{"formula": "ZrNb2MoN4(11-20)", "sg": "P3m1, no. 156", "case": "slab thickness = 6.0 Å", "xc": "DFT-PBEsol", "work function φ [eV]": 3.83}
{"formula": "TaMo", "sg": "C2/m, no. 12", "xc": "DFT (LDA)", "N(E) within ~0.2 eV of EF [states/eV per atom]": 0.647}
{"formula": "LuF3", "sg": "Pm-3m", "case": "neutral Lu interstitial, 32-atom cell", "xc": "DFT-PBEsol", "remark": "doubtful: the result may have an error that comes from the set-up or the analysis", "largest on-site spin moment [μ_B]": 0.107}
{"formula": "Hf4InGaN2", "sg": "P-6m2, no. 187", "case": "C_N, 1/8 substitution", "xc": "DFT (LDA)", "remark": "doubtful: it includes the strain energy of another functional's geometry", "ΔE_sub [eV]": 1.89}
{"formula": "Ti2MnIr2NiAl2", "sg": "P-4m2, no. 115", "case": "Ru_Ir (site 1 of 2), 1/8 substitution", "xc": "PET-OMat-S (machine-learned potential)", "ΔE_sub [eV]": 0.65}
{"formula": "MgHfPtZn", "sg": "F-43m", "case": "(110) surface, 4.5 Å film", "xc": "DFT (LDA)", "remark": "doubtful: it includes the strain energy of another functional's geometry", "surface energy σ [J/m²]": 1.86}
{"formula": "Au5Cu", "sg": "Cmmm, no. 65", "xc": "hybrid DFT (HSE06)", "remark": "doubtful: it includes the strain energy of another functional's geometry", "formation energy from the elements [eV atom⁻¹]": -0.03}
{"formula": "Cs2SrSe2O8", "sg": "R-3m, no. 166", "xc": "hybrid DFT (HSE06)", "mass per unit volume [g/cm^3]": 4.461, "average nearest-neighbor distance ⟨dNN⟩ [Å]": 1.906, "lattice parameter a [Å]": 5.931, "lattice constant c [Å]": 23.44, "average nearest-neighbor distance around Cs (CN = 10) [Å]": 3.215}
{"formula": "Ti4RhCo", "sg": "P4/mmm", "case": "neutral Rh vacancy, 24-atom cell, from the pure elements", "xc": "PET-OMat-S (machine-learned potential)", "formation enthalpy [eV]": 2.56}
{"formula": "ordered GaP0.8Sb0.2(100)", "sg": "I-4, no. 82", "case": "slab thickness = 17.6 Å", "xc": "DFT (r2SCAN)", "valence band maximum below the vacuum level [eV]": 4.93}
{"formula": "HfNi2Te3(001)", "sg": "C2/m, no. 12", "case": "slab thickness = 14.2 Å", "xc": "PET-OMat-S (machine-learned potential)", "surface energy σ [J/m²]": 0.35}
{"formula": "Ti3Al3Si2C4", "sg": "P-3m1, no. 164", "case": "neutral Ti_Al (6-fold site), 48-atom host supercell", "xc": "DFT (r2SCAN)", "average nearest-neighbor outward relaxation at the defect site [Å]": -0.004}
{"formula": "InGa5P3As3", "sg": "Pmm2", "case": "neutral As-on-Ga antisite (next to 4 As), 24-atom cell, from the pure elements", "xc": "hybrid DFT (HSE06)", "remark": "doubtful: it includes the strain energy of another functional's geometry", "formation enthalpy [eV]": 2.58}
{"formula": "Ge4S2SeTe", "sg": "R3m", "case": "neutral Se-on-Te antisite, 32-atom cell", "xc": "DFT (LDA)", "calculated largest energy gap near the Fermi level [eV]": 0.285, "calculated energy gap between occupied and unoccupied states [eV]": 0.285}
{"formula": "Cd3SSeTe", "sg": "Cc, no. 9", "case": "Bi_Te, 1/6 substitution", "xc": "r2SCAN+D3(BJ)-ATM", "remark": "doubtful", "M_tot per cell [μ_B]": 0.333, "largest on-site spin moment [μ_B]": 0.102}
{"formula": "FeSi2", "sg": "P4/mmm, no. 123", "case": "Ni_Si, 1/16 substitution", "xc": "AM05", "remark": "doubtful: it includes the strain energy of another functional's geometry", "ΔE_sub [eV]": 0.63}
{"formula": "RbMnSe2", "sg": "I-4m2", "case": "(100) surface, 5.9 Å film", "xc": "DFT-PBEsol", "remark": "doubtful", "N(E) within ~0.2 eV of EF [states/eV per atom]": 0.527}
{"formula": "Mg2HfZrRh4", "sg": "P4/mmm, no. 123", "xc": "optB88-vdW", "N(E) within ~0.4 eV of EF [states/eV per atom]": 0.338}
{"formula": "Zr3Ti3SiAs2(10-10)", "sg": "P-62m, no. 189", "case": "slab thickness = 6.0 Å", "xc": "r2SCAN+SOC", "work function φ [eV]": 3.58}
{"formula": "L12 TiAl3", "sg": "Pm-3m, no. 221", "case": "In_Al, 1/24 substitution", "xc": "DFT-PBEsol", "N(E) within ~0.4 eV of EF [states/eV per atom]": 0.564}
{"formula": "V2CS2", "sg": "P-3m1, no. 164", "case": "sheet, 2-layer-thick film", "xc": "rVV10", "calculated VBM–CBM gap [eV]": 0.00}
{"formula": "K2TaSnO6", "sg": "Fm-3m, no. 225", "case": "In_Sn, 1/4 substitution", "xc": "DFT (r2SCAN)", "N(E) within ~0.4 eV of EF [states/eV per atom]": 0.602}
{"formula": "Sr2MgCu3As4", "sg": "C222, no. 21", "case": "Mn_Cu (5-fold site), 1/9 substitution", "xc": "r2SCAN+rVV10", "remark": "doubtful: it includes the strain energy of another functional's geometry", "ΔE_sub [eV]": -0.09}
{"formula": "Y4Au3Zn", "sg": "P4/mmm", "case": "(110) surface, 10.1 Å film", "xc": "vdW-DF-cx", "work function φ [eV]": 2.84}
{"formula": "InAl2NAs2", "sg": "I-4m2, no. 119", "case": "neutral V_N, 30-atom host supercell", "xc": "DFT-PBEsol", "remark": "doubtful", "M_tot per cell [μ_B]": 0.247, "largest on-site spin moment [μ_B]": 0.014}
{"formula": "ferroelectric RbH2PO4", "sg": "Fdd2", "case": "N substituting for O (next to 1 H and 1 P), 1 in 16", "xc": "mTASK", "M_tot per cell [μ_B]": 0.998, "largest on-site spin moment [μ_B]": 0.657}
{"formula": "skutterudite PrFe4As12", "xc": "vdW-DF2", "largest on-site spin moment [μ_B]": 1.966, "expt.": "ordered moment = 1.59 μB (filled skutterudite, for Pr, 2 K, in 0.5 T along [001])"}
{"formula": "YH2Cl", "sg": "P6/mmm, no. 191", "case": "neutral Y_i, 32-atom host supercell", "xc": "DFT-PBEsol", "calculated energy gap between occupied and unoccupied states [eV]": 0.000}
{"formula": "SiC2N4", "sg": "Pn-3m, no. 224", "xc": "MACE-MPA-0 (machine-learned potential)", "shear modulus (VRH average) [GPa]": 7.67, "Young's modulus E in the Hill approximation [GPa]": 22.51, "second-order elastic constant C11 [GPa]": 121.0, "second-order elastic constant C12 [GPa]": 109.4, "second-order elastic constant C44 [GPa]": 9.26, "νH": 0.467}
{"formula": "Cr2Rh3", "sg": "I4/mmm", "case": "(001) surface, 9.1 Å film", "xc": "HISS", "N(E) within ~0.2 eV of EF [states/eV per atom]": 0.538}
{"formula": "SnGe13", "sg": "Imm2, no. 44", "case": "neutral V_Ge (site 3 of 7), 28-atom host supercell", "xc": "optB88-vdW", "remark": "doubtful: a label or description may not fit the structure that was computed", "N(E) within ~0.4 eV of EF [states/eV per atom]": 0.226}
{"formula": "LaScGa2(110)", "sg": "Fm-3m, no. 225", "case": "slab thickness = 12.5 Å", "xc": "hybrid DFT (HSE06)", "remark": "doubtful: it includes the strain energy of another functional's geometry", "surface energy σ [J/m²]": 1.00}